crystal; symmetry; case; theory; remark; result; experiment
Hg2Al3GaTe8; C2, no. 5; -; GGA-PBEsol; -; atomic volume 32 Å³ per atom; -
PtNiSi; P4/nmm; -; PBEsol+DMFT; -; "largest local d moment surviving at long times in the paramagnet 0.019 μ_B; largest equal-time local magnetic moment of any d shell 0.949 μ_B; mass enhancement factor 1.084"; -
NaAg3HfTe4; P-43m, no. 215; -; SevenNet-l3i5 (machine-learned potential); -; "Voigt–Reuss–Hill shear modulus 7.38 GPa; Hill Young's modulus EH 20.34 GPa; single-crystal elastic constant C11 37.47 GPa; single-crystal elastic constant C12 22.91 GPa; single-crystal elastic constant C44 7.45 GPa; Poisson's ratio νH in the Hill approximation 0.378"; -
Sc6AsP4Bi; C2/m, no. 12; in the unit cell of Y6AsP4Bi; HSE06 hybrid DFT; -; theoretical bandgap energy 0.0 eV; -
ordered Ga0.625Al0.375P; Amm2, no. 38; -2% [001] uniaxial strain; GGA-PBEsol; -; theoretical bandgap energy 1.3 eV; -
C2H4Sb4; Cc, no. 9; pressure: 3 GPa; r2SCAN+D3(BJ); -; "volumetric mass density 5.394 g/cm3; mean nearest-neighbour distance 1.673 Å; minimum first-shell distance around Sb 1.830 Å; maximum first-shell bond length around antimony 2.938 Å; volumetric strain -20.55 %"; -
PdAgSn6; R-3, no. 148; -; PET-OMat-S (machine-learned potential); without LO-TO splitting; maximum zone-center phonon frequency (no LO-TO splitting) 164 cm-1; -
Fe14AlSn; Cmmm, no. 65; (010)-plane biaxial strain: +2%, cell clamped out of plane; HSE06 hybrid DFT; -; theoretical bandgap energy 0.0 eV; -
Cu3Ag2Sn; Amm2, no. 38; -; r2SCAN meta-GGA; -; atomic volume 15 Å³ per atom; -
CrRh3; Pmmn, no. 59; -; GGA-PBEsol; -; "unit-cell parameter a 4.198 Å; b 5.322 Å; c 4.629 Å; volumetric mass density 11.58 g/cm3; mean nearest-neighbour distance 2.593 Å"; -
β-PbO2; P42/mnm; +3% biaxial strain in the (001) plane; r2SCAN meta-GGA; -; "unit-cell parameter a 5.143 Å; c 3.334 Å; volumetric mass density 9.008 g/cm3; mean nearest-neighbour distance 2.174 Å; minimum first-shell distance around Pb 2.174 Å; maximum first-shell bond length around lead 2.241 Å"; "unstrained PbO2 (plattnerite, P42/mnm): density = 9.64 g/cm³; unstrained PbO2 (rutile, P42/mnm): a = 4.93, c = 3.37 Å"
Al4BN4As; R3m, no. 160; pressure: 1 GPa; PET-MAD-S 1.6 (machine-learned potential); -; atomic volume 12 Å³ per atom; -